Simulation summary

- Ti4SiC2As [P-6m2]: HSE06 computed bandgap energy 0.00 eV
- ordered Cs₀.₅Rb₀.₅LiZnO₂ [C222, no. 21]: r2SCAN static relative permittivity 12.9
- Ag₂S₃Mo₃O₁₆ [C2, no. 5]: r2SCAN V/N 14.1 A^3/atom
- HfTaV2Ge2 [P4mm]: PBEsol lowest ω_opt(Γ) (< 0 if imaginary) 81.42 cm-1, e-ph resistivity at room temperature (I ∥ ab) 20.68 μΩ-cm, c-axis electron-phonon resistivity at room temperature 44.23 μΩ-cm, electron-phonon mass enhancement parameter λ 0.314, electron mean free path at room temperature 7.221 nm